| compound | case | theory | remark | result |
|---|---|---|---|---|
| the gas-phase reaction AsMe2(vinyl) → AsMe2 + vinyl | - | r2SCAN-D4//PBE0-D3(BJ) | not checked against measurements | BDE_298 284.1 kJ mol⁻¹ |
| gas-phase reaction PbEt → Pb + Et | - | r2SCAN-D4//PBE0-D3(BJ) | spin-orbit coupling is treated only roughly | BDE_298 106.2 kJ mol⁻¹ |
| gas-phase reaction GeHF3 → GeF3 + H | - | ωB97M(2)//PBE0-D3(BJ) | - | BDE_298 359.7 kJ mol⁻¹ |
| gas-phase reaction WOCl4 → WCl4 + O | - | ωB97M(2)//PBE0-D3(BJ) | not checked against measurements | BDE_298 608.0 kJ mol⁻¹ |
| gas-phase reaction SnHCl3 → SnHCl2 + Cl | - | ωB97M(2)//PBE0-D3(BJ) | - | BDE_298 368.9 kJ mol⁻¹ |
| gas-phase reaction CaH2 → CaH + H | - | CCSD(T)//PBE0-D3(BJ) | not checked against measurements | BDE_298 253.7 kJ mol⁻¹ |
| the gas-phase reaction SbCl3(NMe3) → SbCl3 + NMe3 | - | r2SCAN-D4//PBE0-D3(BJ) | not checked against measurements | BDE_298 58.6 kJ mol⁻¹ |
| gas-phase reaction MgCp2(AsH3) → MgCp2 + AsH3 | - | CCSD(T)//PBE0-D3(BJ) | not checked against measurements; a ligand is only loosely held | BDE_298 8.3 kJ mol⁻¹ |
| the gas-phase reaction Ge(tBu)4 → Ge(tBu)3 + tBu | - | ωB97M-V//PBE0-D3(BJ) | - | BDE_298 263.5 kJ mol⁻¹; G(products) − G(reactants) at 298 K and 1 bar 189 kJ mol⁻¹; G(products) − G(reactants) at 500 K and 1 bar 140 kJ mol⁻¹; G(products) − G(reactants) at 700 K and 1 bar 93 kJ mol⁻¹ |
| gas-phase reaction Ni(CO)3(NCMe) → Ni(CO)3 + MeCN | NCMe: acetonitrile | ωB97M-V//PBE0-D3(BJ) | this method missed its lab check; unsure, as CCSD(T) disagrees | BDE_298 48.5 kJ mol⁻¹; G(products) − G(reactants) at 298 K and 1 bar 8 kJ mol⁻¹; G(products) − G(reactants) at 500 K and 1 bar -22 kJ mol⁻¹; G(products) − G(reactants) at 700 K and 1 bar -52 kJ mol⁻¹ |
| gas-phase reaction GeMe3(CF3) → GeMe3 + CF3 | - | PBE0-D3(BJ) | - | BDE_298 326.1 kJ mol⁻¹; ΔrS(298 K, 1 bar) 183 J/(mol K) |
| gas-phase reaction TiCl3(OH) → TiCl2(OH) + Cl | - | r2SCAN-D4//PBE0-D3(BJ) | - | BDE_298 411.7 kJ mol⁻¹ |